DFT results

crystal & symmetry & theory & strong-absorption onset (α = 10 μm⁻¹) [eV] & R(589 nm) [%] & n at 589 nm & imaginary part of the refractive index at 589 nm & n at 193 nm & imaginary part of the refractive index at 193 nm \\
\hline
Au3CuIn4Zr4 & P-43m & DFT-HSE06 & 1.018 & 52.48 & 4.709 & 2.655 & 1.550 & 2.301 \\